| compound | space group | functional | remark | static dielectric constant |
|---|---|---|---|---|
| Sn6SiO8 | F-43m | DFT-PBEsol | - | 14.1 |
| triclinic ZnLi2SiSeSTe2 | #1 | DFT-PBEsol | - | 9.3 |
| tetragonal GaNaSe2 | #122 | SOGGA | - | 9.7 |
| rhombohedral HgSiO3 | #167 | DFT-PBEsol | doubtful | 23.3 |
| orthorhombic AlGa2PAs2 | #44 | DFT-PBEsol | doubtful | 13.6 |
| LiTa3O8 | P21/c | DFT (r2SCAN) | - | 27.5 |
| monoclinic ZnBeTeS | #8 | DFT-PBEsol | - | 9.8 |
| trigonal ZnCd5S2Se4 | #157 | DFT-PBEsol | doubtful | 10.6 |
| orthorhombic Al3SbAs2 | #44 | DFT-PBEsol | doubtful | 12.4 |
| tetragonal ZnAgPS4 | #82 | DFT-PBEsol | - | 9.1 |
| tetragonal Ca2Cs2PAs | #99 | DFT-PBEsol | - | 12.7 |
| orthorhombic SnLi4O4 | #63 | DFT-PBEsol | - | 7.5 |
| cubic RhLiTlKF6 | #216 | DFT-PBEsol | - | 12.5 |
| tetragonal Na2BeSiSe4 | #82 | DFT-PBEsol | - | 10.5 |
| monoclinic Mg2CaSrLi2Si2N6 | #5 | DFT-PBEsol | - | 14.1 |
| MgZnGaPN4 | Pc | DFT-PBEsol | - | 9.7 |
| orthorhombic Zn2BeSSe2 | #44 | DFT-PBEsol | - | 9.3 |
| LuScCF2 | C2/m | DFT-PBEsol | doubtful | 28.4 |
| monoclinic Ga4AuAgCu2O8 | #12 | DFT-PBEsol | doubtful | 11.8 |
| tetragonal AgSrBaSbO6 | #82 | DFT-PBEsol | doubtful | 22.9 |
| triclinic In3Y3Se2S4 | #1 | DFT (r2SCAN) | doubtful: this method may have relaxed the cell to another structure than the given one | 21.1 |
| trigonal WSnZnO6 | #163 | DFT-PBEsol | - | 28.1 |
| orthorhombic ZnHgBe2SeTe3 | #25 | DFT-PBEsol | doubtful | 12.8 |
| trigonal AlGeO3 | #162 | DFT-PBEsol | - | 8.5 |